At the rev-vdW-DF2 level, CH3N(CH3)CH2CH2* → N(CH3)2* + C2H4* on Al-terminated Ni2Al3(10-11) (remark: not checked against measurements) shows a reaction energy with each species adsorbed separately of -0.80 eV.
At the RPBE level, a threefold-coordinated Si with two C and one N neighbours and an unpaired dangling bond, near the nitrided SiO2/4H-SiC(11-20) interface (0.6 Å into the 4H-SiC from interface 1, total charge 0, reaction: Si• + H2O → Si-OH + H) (remark: one path at one site in one model; the bonds that change differ from those named; the reactants have a lower arrangement; not checked against measurements) shows an initial-state energy relative to the isolated neutral dangling bond and gas-phase H2O of 0.43 eV.